Simulation summary

crystal, system, theory, remark, binding energy (positive if bound) relative to a free NH radical (charge -1 before and after) [eV]
O vacancy with added NH near the interface of SiO2 on the polar faces of 4H-SiC, 0.7 Å into a-SiO2 from interface 2 (a-SiO2 on C-face (000-1) 4H-SiC), HISS, one site in one model; its rebonding leaves an atom further out short of a bond; not checked against measurements, 4.69